Simulation summary

Q: What does r2SCAN give for trigonal Nb₂SnAuS₄ (space group P3̄m1)?
A: The interband ε2 (0.5 eV) is 6.3, the interband ε2 (0.75 eV) is 3.8, the interband ε2 (1 eV) is 5.7, the interband ε2 (1.25 eV) is 10, the interband ε2 (1.5 eV) is 9.7 and the interband ε2 (2 eV) is 13.